First-principles data

| crystal | system | theory | remark | energy of adsorption on the initially bare film, per H2O (negative when energetically favoured) [eV] |
|---|---|---|---|---|
| unsupported (100) nanosheet comprising 6 cationic layers of orthorhombic Pca21-HfO2 | polar axis ∥ c, double-sided H2O adsorption at 2 per 25 Å² per face | one-shot HSE06 on r2SCAN+rVV10 orbitals and geometries | the same calculation in r2SCAN+rVV10 missed its lab check; the bare film is only metastable | -1.187 |
| unsupported 8-cation-layer Hf0.5Zr0.5O2 (110) slab cleaved from the tetragonal P42/nmc phase | indexed using lattice parameters 3.6, 3.6 and 5.2 Å, alternating planes of hafnium and zirconium, uptake of 2 H2O per 26 Å² cell on each face | LDA on r2SCAN+rVV10 geometries | the same calculation in r2SCAN+rVV10 missed its lab check; the bare film is only metastable; it may have no barrier to the lower form; only metastable | -2.238 |